Simulation summary

compound  case  method  remark  result
unsupported 5-cation-layer (111) slab cleaved from ferroelectric o-Hf$_{0.5}$Zr$_{0.5}$O$_2$ (Pca21)  polarization along the c axis, alternating Hf/Zr layers, coverage of 6 H$_2$O per 45 Å² on each surface  PBEsol on r²SCAN+rVV10 geometries  the same calculation in r2SCAN+rVV10 missed its lab check; includes the effect of the field from its faces' net charge  E$_{ads}$ per H$_2$O on the clean slab (negative if exothermic) -0.990 eV
unsupported 6-cation-layer (001) slab cleaved from ferroelectric o-ZrO$_2$ (Pca21)  polar axis c, with 2 × (OH⁻ added on the positive face and H⁺ added on the negative face) per 27 Å² cell, faces named by its polarization as cut  PBEsol on r²SCAN+rVV10 geometries  not checked against measurements; the film left that phase as it relaxed, and what it became depends on the search; rough, as the bare film leaves this phase  H$_2$O adsorption energy per pair of charges placed on the faces, relative to the clean slab (negative if exothermic) -2.254 eV
a free-standing (001) film of 6 cation layers cut from polar orthorhombic (Pca21) HfO2  polar axis c, with 4 H2O taken up on each face per 26 Å² cell, faces named by its polarization as cut  r²SCAN+rVV10  this method missed its lab check; the film left that phase as it relaxed, and what it became depends on the search; rough, as the bare film leaves this phase  E$_{ads}$ per H$_2$O on the clean slab (negative if exothermic) -1.197 eV